DFT results

Pb3Sn2S2Se3 (space group R3m), -1.5% biaxial strain in the (11-20) plane, other dimensions held by r²SCAN (remark: doubtful: the gap is so narrow that the bands may be crossed or inverted) -> calculated lowest direct band-gap energy E$_{dir}$ 0.111 eV
AgTeO (space group P1), -1% biaxial strain parallel to (001) by r²SCAN (remark: without LO-TO splitting) -> maximum zone-center phonon frequency (no LO-TO splitting) 669 1/cm
Be$_5$Hf (space group P6/mmm) by HISS -> V/N 10.1 Å³/atom
VMoTaO$_6$ (space group P4$_2$nm) by MACE-MPA-0 (machine-learned potential) (remark: not the ground state) -> elastic constant C$_{44}$ 73.83 GPa, ν (Hill average) 0.328, polycrystalline P-wave velocity 6.949 km/s, polycrystalline shear wave velocity 3.514 km/s, Debye temperature Θ$_D$ from the average sound velocity 516.3 K
SnTi$_2$Se$_6$ (space group R$\bar{3}$) by r2SCAN+D3(BJ) -> formation energy from the elements -0.95 eV atom⁻¹
ZrPdNiGe (space group F$\bar{4}$3m) by SevenNet-0 (machine-learned potential) -> formation energy from the elements -0.56 eV atom⁻¹
Mg3CdSSeTe2 (space group Cm), at 3 GPa by PBEsol -> V/N 27.2 Å³/atom
CdSnO3 (space group R3c) by r²SCAN -> softest optical mode frequency at q = 0 (negative if unstable) 94.34 1/cm, mean phonon thermal conductivity κ$_{ph}$ at a temperature of 300 K 7.456 W/(m K), κ$_L$ perpendicular to c at 300 K 7.581 W/(m K), c-axis lattice thermal conductivity at 300 K 7.206 W/(m K), average κ$_L$ at 300 K (isotopically pure) 7.527 W/(m K)